First-principles data

DD-PBE0 on HSE06 geometries gives interstitial N in bixbyite In$_2$O$_3$ [Ia$\bar{3}$] (charge 0, spin 1/2, about C1 symmetry, nucleus: In with 5 O at 2.11 to 2.21 Å and 1 N at 2.40 Å, 2.4 Å from the atom with the most spin) (remark: the sign means little, as η is near 1) an e²Qq/h of ¹¹⁵In of 99.0 MHz.
r2SCAN on HSE06 geometries gives a N–vacancy defect pair ($\mathrm{N_{O}}$–$\mathrm{V_{O}}$) in indium gallium zinc oxide InGaZnO$_4$ [P2/m] (Ga and Zn ordered in rows, charge 0, spin 1/2, on the O site with 2 Ga and 2 Zn at a mean 1.99 Å and the O site with 2 Ga and 2 Zn at a mean 2.03 Å, about C1 symmetry, nucleus: In with 6 O at 2.14 to 2.22 Å, 3.6 Å from the atom with the most spin) (remark: this charge is never the stable one; the sign means little, as η is near 1) an e²Qq/h of ¹¹⁵In of 144 MHz.